Task: estimate the DFT-PBEsol result for MnPd10(001) [C2/m] (thickness t = 5.9 Å).
Answer: electronic density of states near the Fermi level (within about 0.2 eV) 1.595 states/eV per atom, spin polarisation in the vicinity of the Fermi level 12.98 % and maximum spin magnetic moment on a single atom 3.759 Bohr magnetons

Task: estimate the MGGAC result for the (100) surface of Ag2SbS3 [Imm2] (9.2 Å film).
Answer: CBM depth below vacuum 4.4 eV